DFT results

| Compound | Symmetry | Functional | Result |
|---|---|---|---|
| LiAg2AsO4 | I-4 | r2SCAN | me* in the ab plane 0.38 m0; effective mass of electrons along the crystallographic c axis 0.42 m0 |
| Ca4TiN4 | P-1 | r2SCAN | me* at 30° from the (100) plane normal 0.45 m0; electron effective mass at 29° from the normal to the ac plane 0.59 m0; me* at 37° from c 0.86 m0 |
| Na2MgCdCl6 | R3 | r2SCAN | me* in the ab plane 0.58 m0; effective mass of electrons along the crystallographic c axis 0.47 m0 |
| Ba2La2CoW2O12 | R-3m | r2SCAN+U | me* in the ab plane 1.4 m0; effective mass of electrons along the crystallographic c axis 28 m0 |
| Ca6TeSe5 | C2/m | r2SCAN+rVV10 | effective mass mn* for electrons 6° away from [10−1] 0.39 m0; electron mass transverse to that direction 0.40 m0 |
| KSb3O4Cl2 | Amm2 | r2SCAN | electron mass parallel to the a-axis 0.43 m0; electron effective mass along [010] 0.45 m0; effective mass of electrons along the crystallographic c axis 49 m0 |
| LaCdB5O10 | P2_1/c | r2SCAN | electron effective mass along [010] 4.5 m0; me* at 13° from c 5.4 m0; me* at 13° from the (100) plane normal 12 m0 |
| La2ZnNiO6 | C2/m | r2SCAN+U | electron effective mass along [010] 0.72 m0; me* at 3° from c 0.89 m0; me* at 3° from the (100) plane normal 1.4 m0 |
| ScTaPt2Sn2 | Pmn21 | r2SCAN | effective mass of electrons along the crystallographic c axis 0.71 m0; electron mass parallel to the a-axis 0.94 m0; electron effective mass along [010] 1.4 m0 |
| C5H4BrNO | Pna2_1 | r2SCAN+rVV10 | effective mass of electrons along the crystallographic c axis 3.7 m0; electron mass parallel to the a-axis 4.1 m0; electron effective mass along [010] 41 m0 |
| K3Ce2AcS6 | C2/m | r2SCAN+rVV10 | me* at 14° from the (100) plane normal 7.8 m0; me* at 14° from c 9.0 m0; electron effective mass along [010] 9.2 m0 |
| CsMgRhCl6 | P312 | r2SCAN+rVV10 | me* in the ab plane 8.9 m0; effective mass of electrons along the crystallographic c axis 14 m0 |
| Tl5IBr4 | I4/mmm | r2SCAN+rVV10 | me* in the ab plane 0.34 m0; effective mass of electrons along the crystallographic c axis 0.57 m0 |
| InCrS3 | Cmc2_1 | r2SCAN+rVV10 | electron mass parallel to the a-axis 5.7 m0; electron effective mass along [010] 16 m0; effective mass of electrons along the crystallographic c axis 20 m0 |
| Na2Pb(OH)6 | R-3 | r2SCAN+rVV10 | me* in the ab plane 0.52 m0; effective mass of electrons along the crystallographic c axis 0.63 m0 |
| Mg2MnBr6 | P-31m | r2SCAN+U+rVV10 | me* in the ab plane 2.4 m0 |
| Ba6SrZr(BO3)6 | R-3 | r2SCAN | me* in the ab plane 19 m0; effective mass of electrons along the crystallographic c axis 18 m0 |
| NaMg2(SO3)2(OH)·H2O | P-1 | r2SCAN+rVV10 | electron effective mass at 19° from the normal to the ac plane 2.5 m0; effective mass mn* for electrons 14° away from [101] 2.9 m0; effective mass mn* for electrons 13° away from [1−1−1] 4.8 m0 |
| RbNaMgCl4 | P2_1/m | r2SCAN+rVV10 | me* at 5° from the ab-plane normal 0.42 m0; electron effective mass me* at 5° from a 0.43 m0; electron effective mass along [010] 0.44 m0 |
| Cu2MnTiS4 | I-42m | r2SCAN | me* in the ab plane 1.5 m0; effective mass of electrons along the crystallographic c axis 0.63 m0 |
| CsNbSBr4 | C2 | r2SCAN+rVV10 | me* at 6° from c 0.91 m0; me* at 6° from the (100) plane normal 4.1 m0; electron effective mass along [010] 6.1 m0 |
| Cd3AsI3 | Pm | r2SCAN+rVV10 | electron effective mass along [010] 0.14 m0; me* at 16° from the ab-plane normal 0.18 m0; electron effective mass me* at 16° from a 0.21 m0 |
| (ClO2)BF4 | Cc | r2SCAN+rVV10 | me* at 4° from the (100) plane normal 4.9 m0; electron effective mass along [010] 6.8 m0; me* at 4° from c 20 m0 |
| CsKNa2S2 | P4mm | r2SCAN+rVV10 | me* in the ab plane 0.32 m0; effective mass of electrons along the crystallographic c axis 0.33 m0 |
| CoMn4O8 | R-3m | r2SCAN+U | me* in the ab plane 1.7 m0; effective mass of electrons along the crystallographic c axis 1.8 m0 |
| C28H28N2NiO2S4 | P-1 | r2SCAN+rVV10 | electron effective mass me* at 2° from a 5.0 m0; effective electron mass along a direction 9° from [010] 16 m0 |
| CsTlAsH | P3m1 | r2SCAN+rVV10 | me* in the ab plane 0.23 m0; effective mass of electrons along the crystallographic c axis 0.71 m0 |
| Nb8O3(PO4)(P2O7)7 | P1 | r2SCAN | electron effective mass me* at 3° from a 3.1 m0; electron effective mass at 12° from the normal to the ac plane 9.4 m0; me* at 7° from the ab-plane normal 24 m0 |
| KHgI3 | Pna21 | r2SCAN+rVV10 | effective mass of electrons along the crystallographic c axis 0.44 m0; electron effective mass along [010] 0.57 m0; electron mass parallel to the a-axis 0.61 m0 |
| tin(II) sulfate (SnSO4) | P2_1/c | r2SCAN | me* at 4° from the ab-plane normal 0.74 m0; electron effective mass me* at 4° from a 1.0 m0; electron effective mass along [010] 1.2 m0 |
| LuSeI | Pmmn | r2SCAN+rVV10 | electron mass parallel to the a-axis 0.33 m0; electron effective mass along [010] 1.2 m0; effective mass of electrons along the crystallographic c axis 1.3 m0 |
| CaNiGe2O6 | P2_1/c | r2SCAN+U | me* at 19° from the ab-plane normal 0.38 m0; electron effective mass along [010] 0.40 m0; electron effective mass me* at 19° from a 0.41 m0 |